Computed values

- boron nitride (F-43m, cubic), As-for-B substitution: DD-RSH-CAM transition level above valence band (+2/+1) 4.52 eV, transition level below conduction band (+2/+1) 2.02 eV, transition level above valence band (+1/0) 4.88 eV, transition level below conduction band (+1/0) 1.66 eV
- sapphire (aluminum(III) oxide), interstitial C atom, net spin 1 μB at charge +3 and 0 μB at charge +2: r2SCAN (remark: the same atoms are lower as another defect; this method missed its lab check) transition level above valence band (+3/+2) 1.62 eV, transition level below conduction band (+3/+2) 5.53 eV